At the r²SCAN level, the (101̄3) hexagonal BeThSi surface [#194] shows a surface energy σ of 1.83 J/m².
At the r2SCAN+U level, tetragonal MoPb₂O₄ [#114] (temperature: 300) shows a Γ_4ph/Γ_total of heat-carrying phonons at 300 K (r2SCAN+U, BTE) of 13.7 % and a phonon mean free path at 50% cumulative lattice thermal conductivity at 300 K (BTE, r2SCAN+U) of 47.2 nm.
At the r²SCAN level, monoclinic AlZr₃Hf₂Si₂N [#15] shows a ρ(300 K) for 8 nm × 8 nm wire from r2SCAN of 112.4 uOhm cm.
At the GGA-PBEsol level, tetragonal In₂Sb₃O₁₀ [#113] shows an elastic shear modulus of 73 GPa and a tensile modulus of 192 GPa.
At the HSE level, BiAsO3 [P213] shows a magnetic moment of 0.00 μ_B/atom.
At the r²SCAN level, delafossite AlCuO₂ [#166] (temperature: 300, grain: 20) shows a largest principal value of the r2SCAN BTE lattice thermal conductivity tensor at 300 K of 73.94 W m-1 K-1, a direction-averaged phonon thermal conductivity of the isotopically pure crystal at 300 K from the Boltzmann transport equation with r2SCAN of 63.01 W m-1 K-1, a Γ_4ph/Γ_total of heat-carrying phonons at 300 K (r2SCAN, BTE) of 10.0 %, a phonon mean free path at 50% cumulative lattice thermal conductivity at 300 K (BTE, r2SCAN) of 83.6 nm, a BTE-calculated LTC along the a axis at 300 K using r2SCAN of 56.17 W m-1 K-1 and a b-axis lattice thermal conductivity at 300 K from the Boltzmann transport equation with r2SCAN of 56.17 W m-1 K-1. Experiment gives AlCuO2 (R-3m) a thermal conductivity of 3.5 W/(m K) (delafossite, 298 K).
At the an optimally tuned hybrid level, monoclinic Sc₂Si₄O₁₁ [#15] shows a computed energy band gap of 8.46 eV.
At the r2SCAN+rVV10 level, GaAlS3 [Cm] shows a ΔHf of -1.02 eV/atom.